First-principles data

[r2SCAN meta-GGA] Nb3Ru6AlNi2 (space group Immm): density of states within about 0.4 eV of the Fermi level = 1.044 states/eV per atom
[r2SCAN meta-GGA] InGa6N7 (space group R3m), uniaxial strain ε = -0.5% along [1-100]: mean transverse strain = 0.130 %
[r2SCAN meta-GGA] Pd3Au3In2 (space group Pmmm), -1% uniaxial strain along [001]: longest distance from Pd to its first shell of neighbours = 2.934 Å, mean transverse strain = 0.438 %
[DFT (PBEsol)] MoSi2 (space group P4/mmm): density = 5.400 g/cm³, mean distance to the nearest neighbour = 2.418 Å, lattice constant a = 2.994 Å, lattice constant c = 5.217 Å, mean distance from the Mo site to its 8 nearest neighbours = 2.557 Å; vs measured: MoSi2 (tetragonal, I4/mmm): density = 6.24 g/cm³ (X-ray density)